Os on Al's site in wurtzite AlN in P63mc (charge +3, spin 1, about C3v symmetry, nucleus: Al with 4 N at 1.84 to 2.03 Å, 3.1 Å from the atom with the most spin, mean of 3 alike) was studied in r2SCAN on HSE06 geometries, where its ²⁷Al quadrupolar coupling constant equals 14.6 MHz and its spin density integrated over the atom's Voronoi cell equals 0.013 electrons.

Within HSE, the point defect Re_Al in alpha-Al2O3 in R-3c, No. 167 (charge +1, spin 3/2, about C3 symmetry, nucleus: Al with 6 O at 1.84 to 1.99 Å, 3.56 Å from the atom with the most spin, mean of 3 alike) is found to have a ²⁷Al quadrupolar coupling constant of 2.80 MHz, an EFG asymmetry (Vxx − Vyy)/Vzz of 0.69, a spin density integrated over the atom's Voronoi cell of 0.005 electrons, a net s-electron spin within the atom's projector augmented-wave sphere of 0.001 electrons, a spin-up minus spin-down p occupation in the atom's PAW sphere of 0.002 electrons and a d-projected spin magnetization within the atom's PAW sphere of 0.001 electrons.